Simulation summary

HISS gives a (100)-oriented slab of iron digermanide (thickness ~9 Å, Pb replacing the outermost Ge atoms) a theoretical bandgap of 0.0 eV.
HSE12s gives a (010)-oriented surface of Ba2 O2 Ru1 Se2 (C2/m, no. 12) (4.0 Å thick) a theoretical bandgap of 1.5 eV.
HSE06 gives Ge3 S1 Se3 Sn1 (Amm2, no. 38) a theoretical bandgap of 0.7 eV.
HISS predicts that a (110)-oriented surface of Ir4 Mg1 Sc5 (P4/mmm, no. 123) (6.6 Å thick) has a theoretical bandgap of 0.0 eV.
r²SCAN+SOC predicts that Cu1 Rh3 Ti2 (P-3m1, no. 164) has a theoretical bandgap of 0.0 eV.
HISS+SOC predicts that Nb4 W3 (R-3m, no. 166) has a theoretical bandgap of 0.0 eV.
r2SCAN gives a (11-20)-oriented surface of rubidium hydrosulfide (R3m, no. 160) (15.5 Å thick) a theoretical bandgap of 3.5 eV.
HSE06 gives the (010) surface of Ti2Ta4Nb (P-1) (18.3 Å film) a theoretical bandgap of 0.0 eV.
WC gives Ba1 Cu2 O2 (I41/amd, no. 141) a theoretical bandgap of 1.3 eV.
mBEEF predicts that the (110) surface of AuAsTe (Pnma) (8.5 Å film) has a theoretical bandgap of 0.0 eV.
HSE06 predicts that the (001) surface of Ta6W5Al (Immm) (6.8 Å film) has a theoretical bandgap of 0.0 eV.
HSE06 predicts that a (001)-oriented surface of Cu1 Pd2 Pt1 (Cmcm, no. 63) (5.7 Å thick) has a theoretical bandgap of 0.0 eV.
HSE06 predicts that a (11-20)-oriented surface of Ag1 Au1 Na2 Te2 (P-6m2, no. 187) (4.7 Å thick) has a theoretical bandgap of 2.0 eV.
LDA (VWN) gives Ag1 Au2 Cu1 Sn2 (Immm, no. 71) a theoretical bandgap of 0.0 eV.
HSE06 predicts that a (10-10)-oriented surface of Al1 Cu1 Zr1 (P-62m, no. 189) (22.7 Å thick) has a theoretical bandgap of 0.0 eV.
HSE06 gives Au4 Cu1 Ga1 (Cmmm, no. 65) a theoretical bandgap of 0.0 eV.